First-principles data

PtSTe [Pm] was studied in HSEsol, where its mean density of states in a window of roughly ±0.4 eV centred on E_F equals 0.208 states/eV per atom.

Within HSEsol, CsYbS2 [P6_3/mmc] is found to have a mean density of states in a window of roughly ±0.4 eV centred on E_F of 0.625 states/eV per atom.

Within OFR2, Fe3Pd3PtNi2 [Cm] is found to have a mean density of states in a window of roughly ±0.4 eV centred on E_F of 0.817 states/eV per atom, a spin polarization ratio near the Fermi energy of -59.87 % and a maximum site-projected spin moment of 3.171 Bohr magnetons.

Within GGA-PBEsol, a Fe substitutional on Co (site 2 of 3) in Sr2RuCo3Ge4 [C222] (site fraction 1/9) (remark: doubtful: it relaxed to a cell whose proportions differ from the given one's by over 8%) is found to have a mean density of states in a window of roughly ±0.4 eV centred on E_F of 0.612 states/eV per atom.

SrZn3Ga [I4mm] was studied in HSE06 hybrid DFT, where its mean density of states in a window of roughly ±0.4 eV centred on E_F equals 0.385 states/eV per atom.

Within r2SCAN-L, a Pd substitutional on Rh (site 4 of 4) in Ru2Rh [P3m1] (25% Pd doping) is found to have a mean density of states in a window of roughly ±0.4 eV centred on E_F of 1.072 states/eV per atom.

Ti2TaNbSe8 [Cm] was studied in r2SCAN-L, where its mean density of states in a window of roughly ±0.4 eV centred on E_F equals 0.427 states/eV per atom.

InAl5N3P3 [P3m1] was studied in PBEsol+D3(BJ), where its mean density of states in a window of roughly ±0.4 eV centred on E_F equals 0.097 states/eV per atom.

A vanadium substitutional on Ti (next to 8 Rh and 4 Ti) in Ti3IrRh2 [P4/mmm] (site fraction 1/12) was studied in r2SCAN+D3(BJ), where its mean density of states in a window of roughly ±0.4 eV centred on E_F equals 0.897 states/eV per atom, its spin polarization ratio near the Fermi energy equals 5.43 % and its maximum site-projected spin moment equals 1.887 Bohr magnetons.

Within DFT-LDA, AgCu4Bi [F-43m] (remark: doubtful) is found to have a mean density of states in a window of roughly ±0.4 eV centred on E_F of 0.231 states/eV per atom.

Within rev-vdW-DF2, TiSn2PtSe8 [P2/m] is found to have a mean density of states in a window of roughly ±0.4 eV centred on E_F of 0.330 states/eV per atom.

CoPdNi4 [Cm] was studied in r2SCAN meta-GGA, where its mean density of states in a window of roughly ±0.4 eV centred on E_F equals 1.030 states/eV per atom, its spin polarization ratio near the Fermi energy equals -72.68 % and its maximum site-projected spin moment equals 2.038 Bohr magnetons.

A Nb substitutional on Sc in Sc2Ir6B [Fm-3m] (site fraction 1/8) was studied in r2SCAN meta-GGA, where its mean density of states in a window of roughly ±0.4 eV centred on E_F equals 0.381 states/eV per atom.

Within r2SCAN+SOC, Sc2ZrN2 [R-3m] is found to have a mean density of states in a window of roughly ±0.4 eV centred on E_F of 0.517 states/eV per atom.

Within r2SCAN meta-GGA, a Sc substitutional on Ti (next to 2 Co, 4 Cu and 8 Ti) in Ti2CoCu [P4mm] (site fraction 1/16) is found to have a mean density of states in a window of roughly ±0.4 eV centred on E_F of 0.804 states/eV per atom, a spin polarization ratio near the Fermi energy of -25.73 %, a net spin magnetisation per cell of 10.26 Bohr magnetons and a maximum site-projected spin moment of 1.564 Bohr magnetons.

Within HSE03, a Mo substitutional on Pd (10-fold site) in Pd3S [Cmcm] (site fraction 1/24) is found to have a mean density of states in a window of roughly ±0.4 eV centred on E_F of 0.374 states/eV per atom.

Within HSEsol, an Ag substitutional on Mg in MgYPd [P-62m] (site fraction 1/9) is found to have a mean density of states in a window of roughly ±0.4 eV centred on E_F of 0.600 states/eV per atom.

A Sn substitutional on Ga (site 1 of 3) in Ga3Al5N7As [Cm] (site fraction 1/6) was studied in optB88-vdW, where its mean density of states in a window of roughly ±0.4 eV centred on E_F equals 0.069 states/eV per atom.

A neutral Mo vacancy defect in TiTaWMo [F-43m] (periodic cell with 32 atoms) was studied in GGA-PBEsol, where its mean density of states in a window of roughly ±0.4 eV centred on E_F equals 1.179 states/eV per atom.

A Si substitutional on Al in D0c Pt3Al (site fraction 1/8) was studied in DFT-LDA, where its mean density of states in a window of roughly ±0.4 eV centred on E_F equals 0.493 states/eV per atom.

A Ta substitutional on Ti in TiAu2 [I4/mmm] (site fraction 1/9) was studied in GGA-PBEsol, where its mean density of states in a window of roughly ±0.4 eV centred on E_F equals 0.698 states/eV per atom, its spin polarization ratio near the Fermi energy equals 17.22 %, its net spin magnetisation per cell equals 2.43 Bohr magnetons and its maximum site-projected spin moment equals 0.329 Bohr magnetons.

Within HSEsol, HfTi9Ge6 [P312] is found to have a mean density of states in a window of roughly ±0.4 eV centred on E_F of 0.443 states/eV per atom.

The neutral Rh self-interstitial in LaRhAl11 [P-1] (periodic cell with 26 atoms) was studied in HSE12s, where its mean density of states in a window of roughly ±0.4 eV centred on E_F equals 0.315 states/eV per atom.

Within HSE06 hybrid DFT, a neutral Rh vacancy defect (12-fold site) in Rh3Ge2 [P-3m1] (periodic cell with 30 atoms) (remark: doubtful) is found to have a mean density of states in a window of roughly ±0.4 eV centred on E_F of 0.242 states/eV per atom.

A Cd substitutional on Al (next to 3 Ga, 2 Ge and 5 W) in W3GaAl3Ge2 [C2] (site fraction 1/9) was studied in N12, where its mean density of states in a window of roughly ±0.4 eV centred on E_F equals 0.326 states/eV per atom.

Within rSCAN, Co2AlSi2 [P-3m1] is found to have a mean density of states in a window of roughly ±0.4 eV centred on E_F of 0.316 states/eV per atom.

Mo2C [P-31m] was studied in HSEsol, where its mean density of states in a window of roughly ±0.4 eV centred on E_F equals 0.487 states/eV per atom.

In4SSeTe4 [Cm] was studied in DFT-LDA, where its mean density of states in a window of roughly ±0.4 eV centred on E_F equals 0.264 states/eV per atom.

A Zn substitutional on Al (site 2 of 5) in In3Al5N6P2 [P3m1] (site fraction 1/15) was studied in rev-vdW-DF2, where its mean density of states in a window of roughly ±0.4 eV centred on E_F equals 0.077 states/eV per atom.

Within SOGGA, neutral O in an interstitial position in Sc10Ga3Bi3 [P-62m] (periodic cell with 32 atoms) is found to have a mean density of states in a window of roughly ±0.4 eV centred on E_F of 0.754 states/eV per atom.

Within mBEEF, a nanosheet of Ta2Se is found to have a mean density of states in a window of roughly ±0.4 eV centred on E_F of 0.592 states/eV per atom.

A neutral Ir vacancy defect (next to 10 Ir and 2 Zn) in Ir7Zn [Fm-3m] (periodic cell with 32 atoms) was studied in GGA-PBEsol, where its mean density of states in a window of roughly ±0.4 eV centred on E_F equals 0.828 states/eV per atom.